{"compound": "dissociative ionization of gaseous Ge(SH)4 by electron impact to give Ge(SH)3 + SH⁺ + 2 e⁻", "method": "PBE0-D3(BJ)//ωB97X-D3(BJ)", "remark": "not checked against measurements", "thermochemical threshold at 0 K [eV]": 13.38}
{"compound": "LaRuSi2", "space_group": "P21/m", "system": "r²SCAN geometry, b < a < c setting", "method": "HSE06 + Boltzmann transport with a constant mean free path", "remark": "the same calculation in r2SCAN missed its lab check", "apparent carrier density 1/(e·abs(⟨R_H⟩)) at 295 K [×10²² cm⁻³]": 2.92, "Hall mobility per nm of mean free path at 295 K [cm²/Vs]": 1.03}